Relaxed structures from a DFT study of In on B's site at the B core of the 90° Shockley partial in BAs (F-43m)

They can include metastable forms and reference structures, such as a clean host or a free molecule. Learned potentials proposed many of the starting structures, and made any amorphous part.

The defect in the dipole's cell (As288B287In), relaxed in r2SCAN:
576
Lattice="16.5858 -16.6472 0.0114 18.557 16.6472 -0.0169 0 0 13.5337" pbc="T T T"
As 17.319 -14.205 0.027
B 19.231 -13.494 0.027
As 13.286 -11.444 0.016
As 19.15 -11.424 0.019
B 15.238 -10.739 0.018
B 21.069 -10.704 0.014
As 9.281 -8.678 0.015
As 15.204 -8.657 0.012
As 21.041 -8.651 0.01
B 17.163 -7.967 0.012
As 17.182 -5.89 0.01
As 22.987 -5.916 0.004
B 24.932 -5.26 0.021
B 7.242 -5.187 0.009
B 13.267 -5.177 0.006
B 19.146 -5.203 0.008
As 24.964 -3.21 0.03
As 30.637 -3.223 -0.003
As 7.167 -3.104 0.012
As 13.35 -3.089 0.007
As 19.229 -3.129 0.007
B 3.195 -2.432 0.029
B 15.363 -2.414 0.007
B 21.2 -2.448 0
As 15.582 -0.338 0.017
B 0.95 0.353 0.042
B 17.567 0.353 0.001
As 17.799 2.426 0.008
As 29.994 2.377 0.017
As 6.509 2.488 0.013
As 12.077 2.569 0.036
B 25.824 3.016 0.035
B 19.787 3.119 0.005
B 31.934 3.127 0.011
B 14.014 3.184 0.016
As 25.848 5.134 0.015
As 14.084 5.236 0.012
As 19.89 5.194 0.006
B 27.839 5.846 0.004
B 16.026 5.907 0.008
B 21.872 5.874 0.009
B 10.258 5.96 -0.005
As 10.254 7.987 0
As 16.054 7.967 0.007
As 21.902 7.959 0.006
B 12.194 8.645 0.018
B 23.869 8.649 0.011
B 17.993 8.661 0.004
As 12.182 10.681 0.034
As 17.971 10.731 0.002
As 23.848 10.742 0.004
B 14.102 11.377 -0.003
B 19.906 11.43 0.002
As 19.823 13.505 0.003
B 15.934 14.18 -0.006
B 26.903 -2.583 0.108
As 2.936 -0.344 0.085
B 6.707 0.376 0.111
B 11.597 0.587 0.316
As 27.208 -0.588 0.408
B 9.974 0.58 1.109
As 29.481 -0.555 1.546
As 10.319 -3.051 1.622
As 9.333 2.556 1.565
As 14.402 -14.215 1.712
B 16.328 -13.5 1.715
As 16.235 -11.429 1.708
As 22.04 -11.394 1.697
B 12.256 -10.785 1.706
B 18.171 -10.73 1.708
As 12.238 -8.675 1.698
As 18.138 -8.66 1.703
As 23.927 -8.634 1.692
B 8.289 -7.967 1.71
B 14.214 -7.971 1.704
B 20.08 -7.963 1.702
B 25.874 -7.997 1.701
As 25.872 -5.971 1.708
As 14.234 -5.877 1.703
As 20.097 -5.899 1.7
As 8.288 -5.845 1.698
B 10.29 -5.152 1.663
B 16.217 -5.195 1.702
B 22.046 -5.218 1.698
As 22.115 -3.152 1.697
As 4.225 -3.108 1.722
As 16.302 -3.115 1.704
B 29.696 -2.58 1.697
B 24.065 -2.491 1.714
B 6.176 -2.37 1.735
B 12.396 -2.359 1.683
B 18.292 -2.426 1.697
As 18.493 -0.352 1.686
As 24.24 -0.408 1.682
B 20.492 0.343 1.664
B 33.212 0.346 1.689
B 14.709 0.367 1.721
As 14.912 2.444 1.705
As 20.749 2.412 1.688
As 3.634 2.457 1.71
B 28.869 2.983 1.704
B 16.873 3.128 1.702
B 22.783 3.076 1.691
B 5.517 3.194 1.689
B 11.189 3.315 1.699
As 28.827 5.12 1.694
As 16.97 5.2 1.699
As 22.859 5.167 1.696
As 11.209 5.318 1.702
B 24.859 5.833 1.717
B 13.148 5.941 1.703
B 18.93 5.892 1.698
B 7.357 5.992 1.666
As 13.16 7.976 1.708
As 18.964 7.968 1.697
As 24.876 7.953 1.703
B 15.09 8.659 1.699
B 20.921 8.661 1.697
As 15.069 10.713 1.699
As 20.902 10.744 1.696
B 16.988 11.419 1.694
B 22.854 11.452 1.697
As 16.909 13.485 1.688
B 18.816 14.199 1.693
As 18.591 16.29 1.705
B 27.802 -5.317 1.757
As 27.795 -3.291 1.799
As 12.742 -0.281 1.766
B 3.916 0.376 1.78
As 26.738 2.314 1.775
As 5.965 -0.269 1.881
B 26.195 0.284 1.937
As 9.894 -0.232 3.092
B 9.42 -2.301 3.302
As 32.258 -0.385 3.344
B 23.309 0.306 3.343
B 30.223 0.31 3.317
B 8.349 3.285 3.272
As 8.329 5.308 3.327
As 17.325 -14.203 3.406
B 19.237 -13.488 3.408
As 13.281 -11.453 3.395
As 19.149 -11.423 3.4
B 15.235 -10.745 3.396
B 21.07 -10.72 3.395
As 9.28 -8.686 3.398
As 15.205 -8.664 3.393
As 21.037 -8.663 3.392
B 11.255 -7.966 3.389
B 17.163 -7.97 3.393
B 22.966 -7.972 3.387
As 11.265 -5.854 3.373
As 17.185 -5.895 3.39
As 22.97 -5.937 3.392
B 24.913 -5.314 3.394
B 13.259 -5.166 3.396
B 19.145 -5.203 3.389
B 7.307 -5.109 3.397
As 24.927 -3.297 3.398
As 30.632 -3.209 3.409
As 13.322 -3.068 3.404
As 19.23 -3.131 3.386
As 7.293 -2.968 3.393
B 3.18 -2.433 3.404
B 15.354 -2.408 3.4
B 21.192 -2.444 3.384
As 21.359 -0.369 3.367
As 2.941 -0.34 3.423
As 15.579 -0.334 3.43
B 0.969 0.357 3.397
B 17.584 0.354 3.402
As 17.811 2.427 3.391
As 23.718 2.365 3.413
As 29.961 2.384 3.377
As 12.043 2.487 3.382
As 6.468 2.56 3.398
B 13.99 3.147 3.395
B 19.799 3.118 3.384
B 31.921 3.116 3.377
As 25.843 5.127 3.433
As 14.07 5.212 3.392
As 19.898 5.197 3.386
B 27.839 5.836 3.395
B 16.017 5.893 3.39
B 21.881 5.88 3.387
B 10.251 5.976 3.384
As 10.25 7.998 3.393
As 16.047 7.956 3.389
As 21.914 7.972 3.386
B 12.194 8.641 3.404
B 17.988 8.655 3.388
B 23.889 8.673 3.39
As 12.186 10.671 3.423
As 17.966 10.726 3.385
As 23.883 10.786 3.384
B 14.097 11.384 3.397
B 19.901 11.426 3.385
As 19.815 13.501 3.382
B 15.927 14.18 3.377
B 26.824 -2.593 3.507
B 11.834 0.401 3.461
B 25.813 3.008 3.476
B 6.913 0.561 3.682
As 26.514 -0.591 3.809
B 8.561 0.547 4.404
As 24.228 -0.563 4.929
As 9.189 2.52 4.943
As 10.303 -3.016 5.045
B 33.197 0.345 5.045
B 7.37 5.956 5.042
As 14.386 -14.218 5.089
B 16.318 -13.505 5.094
As 16.228 -11.432 5.091
As 22.036 -11.387 5.094
B 12.283 -10.759 5.087
B 18.165 -10.734 5.09
As 12.258 -8.67 5.076
As 18.132 -8.664 5.087
As 23.935 -8.65 5.072
B 8.289 -7.97 5.09
B 14.225 -7.967 5.083
B 20.072 -7.969 5.082
B 25.872 -7.985 5.093
As 25.871 -5.955 5.1
As 14.246 -5.88 5.079
As 20.086 -5.91 5.082
As 8.29 -5.847 5.084
B 27.805 -5.305 5.126
B 16.226 -5.197 5.082
B 22.029 -5.236 5.08
B 10.282 -5.138 5.065
As 22.082 -3.189 5.078
As 4.212 -3.121 5.084
As 16.32 -3.12 5.08
B 24.022 -2.576 5.075
B 29.655 -2.506 5.089
B 6.149 -2.368 5.08
B 18.305 -2.426 5.079
B 12.36 -2.35 5.119
As 18.515 -0.351 5.083
As 29.472 -0.412 5.058
B 20.488 0.349 5.067
B 3.827 0.374 5.119
B 14.626 0.371 5.136
As 14.906 2.444 5.089
As 20.739 2.419 5.081
As 3.63 2.463 5.09
B 16.874 3.125 5.081
B 22.754 3.099 5.083
B 28.95 3.086 5.096
B 5.518 3.215 5.094
B 11.134 3.181 5.063
As 11.177 5.24 5.067
As 16.97 5.199 5.081
As 22.85 5.182 5.083
As 28.878 5.172 5.083
B 13.124 5.903 5.083
B 18.932 5.889 5.079
B 24.847 5.857 5.1
As 13.146 7.952 5.09
As 18.964 7.964 5.078
As 24.872 7.964 5.085
B 15.083 8.639 5.08
B 20.921 8.656 5.078
As 15.069 10.693 5.079
As 20.9 10.738 5.074
B 16.985 11.415 5.076
B 22.85 11.443 5.074
As 16.911 13.487 5.071
B 18.82 14.199 5.072
As 18.596 16.29 5.056
As 27.793 -3.274 5.161
As 5.788 -0.281 5.165
As 12.568 -0.26 5.228
As 26.984 2.348 5.165
B 27.524 0.306 5.327
As 8.671 -0.285 6.385
As 11.284 -5.885 6.738
B 9.132 -2.353 6.66
As 21.436 -0.377 6.729
B 23.486 0.306 6.701
B 30.404 0.305 6.719
As 23.756 2.374 6.745
B 8.352 3.25 6.68
As 8.324 5.28 6.728
As 17.317 -14.204 6.786
B 19.229 -13.491 6.788
As 13.286 -11.445 6.784
As 19.148 -11.421 6.782
B 15.238 -10.739 6.785
B 21.064 -10.696 6.775
As 9.283 -8.683 6.781
As 15.205 -8.658 6.78
As 21.038 -8.645 6.774
B 11.263 -7.983 6.76
B 17.163 -7.967 6.78
B 22.975 -7.96 6.763
As 17.183 -5.891 6.779
As 22.986 -5.914 6.772
B 24.931 -5.258 6.789
B 7.251 -5.177 6.774
B 13.274 -5.186 6.769
B 19.146 -5.202 6.776
As 24.963 -3.208 6.798
As 30.635 -3.225 6.764
As 7.178 -3.086 6.765
As 13.368 -3.099 6.766
As 19.23 -3.128 6.775
B 3.193 -2.431 6.785
B 15.38 -2.416 6.769
B 21.2 -2.447 6.768
As 32.343 -0.377 6.75
As 2.928 -0.343 6.805
As 15.624 -0.341 6.774
B 0.947 0.353 6.784
B 6.73 0.4 6.837
B 17.593 0.353 6.762
As 17.808 2.427 6.773
As 29.993 2.376 6.784
As 6.489 2.494 6.778
As 12.091 2.567 6.782
B 25.823 3.015 6.802
B 19.792 3.121 6.771
B 31.934 3.126 6.778
B 14.023 3.189 6.771
As 25.848 5.133 6.783
As 14.086 5.235 6.776
As 19.894 5.195 6.773
B 27.839 5.843 6.771
B 10.25 5.947 6.757
B 16.027 5.908 6.772
B 21.874 5.876 6.775
As 10.25 7.977 6.764
As 16.053 7.966 6.773
As 21.904 7.961 6.773
B 12.189 8.638 6.784
B 17.993 8.661 6.77
B 23.872 8.652 6.776
As 12.179 10.676 6.8
As 17.97 10.73 6.768
As 23.853 10.748 6.768
B 14.1 11.374 6.764
B 19.905 11.43 6.767
As 19.821 13.504 6.766
B 15.932 14.179 6.761
B 26.903 -2.583 6.876
B 11.69 0.573 6.993
As 27.206 -0.588 7.177
B 10.04 0.536 7.627
As 10.332 -3.085 8.325
As 29.481 -0.555 8.313
As 9.348 2.503 8.297
As 23.93 -8.646 8.447
B 10.29 -5.179 8.394
B 12.416 -2.363 8.431
As 24.238 -0.407 8.45
B 20.494 0.344 8.435
B 5.501 3.216 8.446
B 11.189 3.298 8.449
B 7.359 5.974 8.411
As 14.403 -14.215 8.478
B 16.329 -13.502 8.481
As 16.236 -11.43 8.476
As 22.032 -11.385 8.455
B 12.257 -10.786 8.474
B 18.171 -10.732 8.475
As 12.239 -8.677 8.465
As 18.138 -8.66 8.471
B 8.287 -7.97 8.474
B 14.214 -7.972 8.473
B 20.079 -7.963 8.469
B 25.873 -8.001 8.464
As 25.872 -5.974 8.473
As 14.234 -5.878 8.472
As 20.096 -5.899 8.468
As 8.288 -5.849 8.458
B 27.801 -5.319 8.522
B 16.217 -5.195 8.471
B 22.045 -5.218 8.465
As 22.113 -3.151 8.465
As 4.22 -3.115 8.481
As 16.304 -3.114 8.473
B 29.696 -2.581 8.464
B 24.064 -2.491 8.482
B 6.167 -2.374 8.483
B 18.293 -2.426 8.466
As 18.496 -0.352 8.457
As 5.884 -0.288 8.548
As 12.821 -0.273 8.486
B 33.218 0.346 8.452
B 3.877 0.366 8.487
B 14.763 0.377 8.466
As 26.738 2.314 8.543
As 20.75 2.413 8.457
As 3.626 2.456 8.466
As 14.922 2.451 8.464
B 28.869 2.983 8.471
B 16.879 3.134 8.466
B 22.783 3.076 8.459
As 28.827 5.119 8.462
As 16.973 5.203 8.464
As 22.859 5.167 8.463
As 11.207 5.305 8.461
B 24.858 5.832 8.483
B 13.145 5.936 8.466
B 18.932 5.894 8.463
As 13.158 7.972 8.473
As 18.965 7.968 8.463
As 24.875 7.952 8.468
B 15.089 8.658 8.465
B 20.921 8.661 8.462
As 15.069 10.712 8.465
As 20.901 10.742 8.461
B 16.988 11.418 8.46
B 22.852 11.449 8.46
As 16.911 13.485 8.454
B 18.819 14.199 8.457
As 18.6 16.29 8.463
As 27.795 -3.293 8.566
B 26.192 0.284 8.705
As 10.095 -0.397 9.503
B 9.47 -2.365 10.016
B 8.35 3.263 10.043
B 22.969 -7.981 10.147
As 11.259 -5.845 10.133
As 7.293 -2.958 10.146
As 21.356 -0.369 10.139
As 32.268 -0.384 10.111
B 23.307 0.306 10.113
B 30.228 0.31 10.084
As 29.963 2.384 10.144
As 12.043 2.492 10.14
As 6.43 2.564 10.147
B 31.922 3.116 10.145
As 8.325 5.295 10.077
B 10.253 5.968 10.145
As 23.882 10.786 10.148
As 19.817 13.5 10.148
B 15.931 14.181 10.144
As 17.325 -14.205 10.173
B 19.237 -13.495 10.176
As 13.281 -11.451 10.164
As 19.15 -11.428 10.167
B 15.236 -10.745 10.165
B 21.07 -10.722 10.162
As 9.279 -8.684 10.164
As 15.204 -8.663 10.162
As 21.038 -8.666 10.16
B 11.252 -7.96 10.154
B 17.163 -7.97 10.162
As 17.183 -5.894 10.16
As 22.972 -5.942 10.155
B 24.913 -5.317 10.159
B 13.255 -5.161 10.161
B 19.144 -5.203 10.159
B 7.306 -5.104 10.157
As 24.928 -3.298 10.165
As 30.635 -3.208 10.175
As 13.317 -3.062 10.169
As 19.227 -3.131 10.156
B 3.182 -2.436 10.168
B 15.349 -2.404 10.168
B 21.19 -2.445 10.153
As 2.943 -0.343 10.181
As 15.573 -0.329 10.201
B 0.974 0.354 10.16
B 11.88 0.393 10.161
B 17.579 0.355 10.175
As 17.807 2.428 10.159
As 23.717 2.365 10.181
B 25.813 3.008 10.244
B 13.991 3.15 10.155
B 19.797 3.118 10.152
As 25.843 5.128 10.2
As 14.074 5.217 10.156
As 19.897 5.197 10.153
B 27.838 5.838 10.162
B 16.02 5.895 10.154
B 21.88 5.879 10.154
As 10.25 7.993 10.155
As 16.049 7.959 10.155
As 21.913 7.972 10.152
B 12.195 8.64 10.169
B 17.989 8.656 10.154
B 23.888 8.673 10.156
As 12.186 10.671 10.188
As 17.967 10.727 10.152
B 14.099 11.385 10.163
B 19.901 11.426 10.151
B 26.824 -2.594 10.273
B 6.526 0.539 10.283
As 26.514 -0.592 10.576
In 8.535 0.388 11.147
As 24.228 -0.565 11.696
As 12.254 -8.659 11.846
As 23.936 -8.654 11.835
As 14.24 -5.874 11.848
As 8.286 -5.842 11.849
B 16.221 -5.193 11.85
B 22.031 -5.241 11.845
B 10.275 -5.128 11.833
As 22.083 -3.193 11.845
As 10.299 -3.006 11.826
B 24.022 -2.577 11.841
B 6.143 -2.373 11.848
B 18.298 -2.425 11.848
As 29.474 -0.411 11.824
B 20.481 0.349 11.838
B 33.207 0.345 11.815
As 20.736 2.419 11.85
As 9.267 2.714 11.788
B 16.865 3.124 11.849
B 11.195 3.254 11.838
As 16.966 5.199 11.848
As 28.878 5.174 11.85
As 11.215 5.284 11.836
B 18.929 5.888 11.846
B 7.372 5.952 11.806
As 18.963 7.964 11.845
B 15.093 8.651 11.847
B 20.92 8.655 11.845
As 15.075 10.7 11.846
As 20.898 10.736 11.841
B 16.99 11.421 11.843
B 22.848 11.439 11.842
As 16.916 13.491 11.838
B 18.826 14.201 11.84
As 18.612 16.291 11.83
As 14.388 -14.218 11.857
B 16.321 -13.508 11.863
As 16.231 -11.434 11.859
As 22.037 -11.393 11.864
B 12.281 -10.752 11.856
B 18.168 -10.737 11.858
As 18.133 -8.666 11.854
B 8.287 -7.966 11.855
B 14.222 -7.962 11.851
B 20.074 -7.973 11.851
B 25.873 -7.987 11.857
As 25.872 -5.957 11.865
As 20.087 -5.912 11.85
B 27.806 -5.305 11.892
As 27.794 -3.274 11.927
As 4.208 -3.126 11.854
As 16.31 -3.116 11.85
B 29.656 -2.505 11.855
B 12.345 -2.347 11.887
As 18.504 -0.35 11.857
As 5.715 -0.296 11.949
B 3.779 0.364 11.918
B 14.585 0.377 11.907
As 26.985 2.348 11.931
As 14.891 2.445 11.859
As 3.625 2.456 11.865
B 22.752 3.099 11.85
B 28.951 3.087 11.863
B 5.516 3.207 11.866
As 22.849 5.182 11.851
B 13.147 5.934 11.85
B 24.846 5.858 11.867
As 13.16 7.971 11.857
As 24.87 7.965 11.852
As 12.499 -0.258 11.998
B 27.525 0.307 12.092
B 11.257 -7.967 13.534
B 22.977 -7.963 13.531
As 11.274 -5.861 13.518
B 9.133 -2.409 13.518
As 8.661 -0.397 13.514
As 21.436 -0.378 13.494
As 32.345 -0.376 13.518
B 23.487 0.306 13.467
B 30.405 0.306 13.485
As 23.756 2.374 13.511
B 8.351 3.315 13.489
As 8.318 5.323 13.519
